Q: What does HSE06 give for Sn on Hf's site next to Sn on Hf's site in monoclinic HfO2 in P21/c (charge -1, spin 1/2, about C1 symmetry, nucleus: Sn with 6 O at 2.06 to 2.43 Å, part of the defect and with the most spin) (remark: this charge is never the stable one; the isotropic part lacks core polarization)?
A: The smallest-magnitude principal value of the ¹¹⁹Sn hyperfine tensor is -24852 MHz, the A(¹¹⁹Sn) principal value (middle in magnitude) is -24863 MHz and the largest-magnitude principal value of the ¹¹⁹Sn hyperfine tensor is -25093 MHz.

Q: What does HSE06 give for indium at the tin position in rutile SnO₂ in P4₂/mnm, tetragonal (charge 0, spin 1/2, about Cs symmetry, nucleus: Sn with 6 O at 2.06 to 2.08 Å, 3.69 Å from the atom with the most spin) (remark: the isotropic part lacks core polarization)?
A: The smallest-magnitude principal value of the ¹¹⁹Sn hyperfine tensor is 10.7 MHz, the A(¹¹⁹Sn) principal value (middle in magnitude) is 12.0 MHz and the largest-magnitude principal value of the ¹¹⁹Sn hyperfine tensor is 12.3 MHz.